We ran r2SCAN on V6GaAs (Pm-3) and found that its volume is 13 Å³/atom. We ran r2SCAN on Y₂Rh₃ZnSi₄ (#115) and found that its volume is 17 Å³/atom.